{"compound": "low-density a-InGaZnO₄ (ρ = 5.24 g/cm³)", "system": "In atom (bonded to 5 O; 3.35 Å from the defect) at interstitial H (charge -1; as H on metal; nearest metals Zn at 1.6 Å, Zn at 1.7 Å, In at 3.3 Å, Zn at 3.4 Å and Zn at 3.4 Å)", "method": "HSE06 on r²SCAN geometries", "remark": "such values missed their lab check, which had only other elements; a learned potential made the glass; usually not the lowest form at this charge; the sign means little, as η is near 1", "QCC C_Q for In-115 [MHz]": 237}